When W3MoN4 [Pm, No. 6] is calculated with DFT-r2SCAN, the heat of formation is -0.15 eV per atom.
When Ba2As2O7 [Imma] is calculated with DFT-r2SCAN, the heat of formation is -1.91 eV per atom.
When CdZnO2 [P-4m2, No. 115] is calculated with DFT (LDA), the heat of formation is -1.42 eV per atom.
When SrPbHf2O6 [Imm2, No. 44] is calculated with DFT-r2SCAN, the heat of formation is -3.20 eV per atom.
When HfNiCuIn [F-43m, No. 216] is calculated with MS0, the heat of formation is -0.36 eV per atom.
When BaCaAu2Ag2 [P-3m1] is calculated with DFT-r2SCAN, the heat of formation is -0.57 eV per atom.
When Pt2Rh3Au4 [Fmm2] is calculated with PET-OMat-S (machine-learned potential), the heat of formation is 0.13 eV per atom.
When K2Ga2S2TeSe [Pm, No. 6] is calculated with DFT-PBEsol, the heat of formation is -0.72 eV per atom.
We ran DFT (LDA) on BeCdZn4S2TeSe3 [P1] (remark: doubtful: it includes the strain energy of another functional's geometry) and found that its heat of formation is -0.65 eV per atom.
We ran AM05 on TiSnSe4 [P2221, No. 17] (remark: doubtful: it includes the strain energy of another functional's geometry) and found that its heat of formation is -0.55 eV per atom.
When ZrSn2S6 [C2/m, No. 12] is calculated with HSE06+D3(BJ), the heat of formation is -0.99 eV per atom.
When BePbZnCdS4 [I-4, No. 82] is calculated with DFT-r2SCAN, the heat of formation is -0.82 eV per atom.